First-principles data

a bilayer of α-In2Se3-type Ga2Se3 (fourfold side down) in AbBcA AcCbA stacking (sites lettered from the bottom, anions in capitals) was studied in rev-vdW-DF2 (remark: not checked against measurements; rough, as the gap is nearly or fully closed; sensitive to the choice of valence shells), where its energy relative to AbBcA BaAcB stacking equals 77.95 meV per unit cell and its d_int (distance between the layers' facing atomic planes) equals 3.854 angstrom.